According to HSE, Cd3Zn2TeSe4 [Imm2] has a calculated band gap of 1.27 eV.